DFT results

| Formula | Symmetry | Case | Method | Remark | Result |
|---|---|---|---|---|---|
| F_O defect in melt-quenched amorphous InGaZnO4 (quench rate: 3 K/ps) | - | host O site with Zn/Ga/In/In neighbours originally at 1.96/2.02/2.19/2.26 Å | HISS | a learned potential made the glass; not checked against measurements; one site in one model | transition level below conduction band (+1/-1) -0.36 eV |
| SiH3(NiPr2) adsorbed on bare θ-TaN(0001), ending in Ta | - | coverage 1.12 per nm², intact | r²SCAN+rVV10 | the surface is metastable, as it has a lower form; at best metastable, as a reacted form is lower in r2SCAN+rVV10 | net Bader charge on the adsorbate -1.11 e; work function change on adsorption -1.66 eV |
| amorphous Ta2O5 with 4.7 OH per nm² | - | reaction MoCl5 → MoCl4* + Cl* at a full inhibitor layer of acetylacetone (enol) (bound by Hacac + OH* → C5H7O2* + H2O; 3.1 per nm²), 1.27 nm² cell | optB88-vdW//r²SCAN+rVV10 | not checked against measurements; a product has no bond to the surface, and might desorb; a surface atom is drawn up, over an unknown barrier; one patch of a glass that a learned potential made; other bonds change too; the slab has a lower form | reaction energy (from the separated reactants to the adsorbed products) -2.44 eV |
| the reaction CC(C)O* → CCO* + C* on Mo(110) | - | - | non-spin-polarized r²SCAN+rVV10//rev-vdW-DF2 | the same calculation in rev-vdW-DF2 missed its lab check; these minima needn't be the lowest | forward barrier from the local minimum just before the transition state 0.295 eV; reverse barrier from the local minimum just after the transition state 1.222 eV |
| a-InZnO (In:Zn = 1:1) | - | O atom (bonded to 3 In; to 4 In without the defect; 2.84 Å from the defect) at interstitial H (charge -1; as H on metal; nearest metals In at 1.7 Å, In at 1.9 Å, In at 2.7 Å, In at 2.8 Å and In at 3.4 Å) | r²SCAN | not checked against measurements; a learned potential made the glass; usually not the lowest form at this charge; without the cell's charged background, about 0.2 eV higher per unit of positive charge; with the core hole its sign may differ | initial-state O 1s binding-energy shift (relative to its element's mean in the defect-free film) -0.62 eV; initial-state O 1s binding-energy shift (relative to the same atom without the defect) -0.18 eV |
| monoclinic ZrO2 | P21/c | interstitial H, charge 0, spin 1/2, about C1 symmetry, nucleus: O with 4 Zr at 2.15 to 2.29 Å, 2.15 Å from the atom with the most spin | r²SCAN on HSE06 geometries | this charge is never the stable one; the sign means little, as η is near 1 | quadrupole coupling eQVzz/h of ¹⁷O 0.32 MHz |
| zinc blende Ge0.5Si0.5 | F-43m, cubic | Ru incorporated on the Ge sublattice (Ru_Ge), ordered structure, neutral charge state, defect concentration 1×10²⁰ cm⁻³ | PBEsol (partly with r²SCAN force constants) + T-matrix and Boltzmann transport | the same calculation in r2SCAN missed its lab check; from a small supercell, whose images affect the defect strongly; the real, disordered material conducts heat much less well | mean phonon-defect scattering rate from the mass change alone (0.5 THz) 0.0019 ns⁻¹; mean phonon-defect scattering rate from the mass change alone (1 THz) 0.035 ns⁻¹; mean phonon-defect scattering rate from the mass change alone (1.5 THz) 0.25 ns⁻¹; mean phonon-defect scattering rate from the mass change alone (2 THz) 2.0 ns⁻¹; mean phonon-defect scattering rate from the mass change alone (3 THz) 12 ns⁻¹; mean phonon-defect scattering rate from the mass change alone (4 THz) 8.6 ns⁻¹ |
| gas-phase reaction MoOCl4 + cyclo[OSiH2OSiH2OSiH2] → MoO(OSiH2OSiH2OSiH2Cl)Cl3 | - | second reactant: a molecular model of a siloxane ring of three Si; surface modeled: silica | ωB97X-D3(BJ) | the new group bends back onto the metal, which a surface may not allow | Hirshfeld charge on the Mo in the product 0.88 e; Hirshfeld charge on the Si at the reaction site in the product 0.38 e |
| amorphous TiO2 with 4.1 OH per nm² | - | reaction [C5H7O2]* + MoO2Cl2 → Cl* + [C5H7O2]MoO2Cl* at a full inhibitor layer of acetylacetone (enol) (bound by Hacac + OH* → C5H7O2* + H2O; 2.0 per nm²), 1.46 nm² cell, gas at 10 Pa | transition-state theory on rev-vdW-DF2//r²SCAN+rVV10 | not checked against measurements; from a constrained structure, not a true saddle; in the adsorbed product the ligand only bridges to the surface; one patch of a glass that a learned potential made; the constraint may raise the top; the product can fall back, so it assumes a further step that takes 1 s; the top lies beyond the product, and no barrier on the way was located; with estimated vibrations | log10 of the net rate per site in s⁻¹, ignoring competing reactions (250 °C) -7.3 |
| dissociation of an isolated AlCl2(NH2) molecule into AlCl(NH2) and Cl⁻ upon capture of a free electron | - | - | ωB97M-V//ωB97X-D3(BJ) | not checked against measurements | thermochemical threshold energy at 0 K 1.60 eV |
| β-Si3N4 | - | Zr incorporated on the Si sublattice (Zr_Si), spin-polarized, total moment 1 μB at charge state -1 and 0 μB at charge state -2 | DD-r²SCAN | - | mass-weighted displacement ΔQ between the charge states (-1/-2) 2.29 amu^½ Å; largest displacement of an atom between the charge states (-1/-2) 0.23 Å |
| atomic Si on Si-precovered Rh(111) (10.2 Si/nm²) | - | A = 1.57 nm² | r²SCAN+rVV10//rev-vdW-DF2 | the same calculation in rev-vdW-DF2 missed its lab check on clean surfaces; the surface itself rearranges; an adsorbed state may be short-lived; the slab's lower magnetic state isn't used | formation energy (against SiH4(g) and H2(g)) -0.74 eV |
| L12 Al3Li(111) under a thin melt-quenched SiO2 layer | - | layer loading 38 atoms per square nanometre, mean of 2 model structures, 111 Å² cell in plane | PBEsol + Boltzmann transport | the same calculation in r2SCAN missed its lab check on pure metals; a learned potential made the layer | diffuseness 1 - p of electron scattering (share of drift momentum lost, 0 if specular) 0.931; added resistivity times thickness per surface of a thick film 13.17 μΩ cm nm |
| CHCHCCHCHC(a) → CCHCHCCHC(a) + H(a) on the Ni(111) facet | - | - | r²SCAN+rVV10//rev-vdW-DF2 | the same calculation in rev-vdW-DF2 missed its lab check | activation barrier from the adsorbed reactant 0.70 eV |
| rutile SnO2 | P42/mnm | interstitial Mg, with the pure elements as reservoirs | HSE06 | a lower state may be missing; not checked against measurements | formation energy with Fermi level in mid gap -3.64 eV; most stable charge with Fermi level in mid gap 2 e; formation energy with Fermi level at valence band top (charge +2) -6.51 eV |
| gaseous AlI3 | - | name: aluminium triiodide | ωB97X-D3(BJ) | - | Al-I distance (center to ligand) 2.426 Å; I-Al-I angle 120 degrees |
| clean Cu(111) | - | ordered monolayer of the thiol C11H22S (R-SH → RS* + ½ H2, R = undec-10-enyl) | rev-vdW-DF2 | this kind of calculation missed its lab check; without the metal adatoms that real thiolates bind | packing density with the lowest energy per molecule (out of 3.64, 4.55 and 5.21) 3.64 molecules/nm² |
| Si–Si bond rupture in aqueous medium with HF as the etching species (silicon represented by the cluster Si(OH)3–SiH3) | - | no further explicit waters, etchant at 1 mol/L, an alternative to the lowest path found, dissociative path | PBE0-D3(BJ)/SMD//B3LYP-D4 | this method missed its lab check | Gibbs energy barrier at 25 °C (largest rise from the reactants or any minimum reached first) 172.3 kJ/mol |
| gaseous VO(OiPr)⁺ | - | doublet, cation of: isopropoxooxovanadium | ωB97X-D3(BJ) | - | zero-point energy 2.775 eV |
| capture of a free electron by vapor-phase Zn(SiH3)2 with dissociation to Zn(SiH3)⁻ + SiH3 | - | - | B2GP-PLYP-D3(BJ)//ωB97X-D3(BJ) | not checked against measurements | thermochemical threshold energy at 0 K 1.57 eV |
| amorphous In-Ga-Zn oxide (In:Ga:Zn = 2:2:1) | - | O atom (bonded to 1 In and 2 Ga at 1.86 to 2.16 Å), defect-free, quenched sample 4 | r²SCAN with semicore states | such values missed their lab check; a learned potential made the glass | quadrupole coupling C_Q of ¹⁷O 4.93 MHz |
| cubic Si | Fd-3m, cubic | boron replacing silicon at the Frank partial dislocation bordering an inserted extra plane, Burgers vector 1/3⟨111⟩, line along ⟨110⟩, fault plane (111), core structure: 5/7 ring, with every atom fourfold, one defect per 15.4 Å of line | HSE06 on r²SCAN geometries | the same calculation in r2SCAN missed its lab check | binding energy to the dislocation (positive if they attract, Fermi level 0.19 eV above the valence band) 0.71 eV; binding energy to the dislocation (positive if they attract, Fermi level 0.8 eV above the valence band) 0.71 eV |
| Co at the (10-12)[1-210] symmetric tilt boundary in hexagonal close-packed Ru | - | taking the place of ruthenium atoms, 2.92 solute atoms per square nanometre | LDA | the functionals differ on the solute's moment | magnetic moment of the Co solute 0.00 μB |
| corundum (Al2O3) | - | complex of Ge incorporated on the Al sublattice and an O-site vacancy (Ge_Al–V_O), charge 0, spin 1/2, about C1 symmetry, nucleus: Ge with 3 O at 1.95 to 2.20 Å, part of the defect and with the most spin | HSE06 | the isotropic part lacks core polarization | principal ⁷³Ge hyperfine value (smallest in size) -826 MHz; principal ⁷³Ge hyperfine value (middle in size) -827 MHz; principal ⁷³Ge hyperfine value (largest in size) -843 MHz |